r2SCAN run on quadruple perovskite YCu3V4O12 (321) surface finished: surface energy = 1.2 J/m2
r2SCAN+rVV10 run on RbTa2SbO8 [P2/c] finished: calculated E_g = 3.3 eV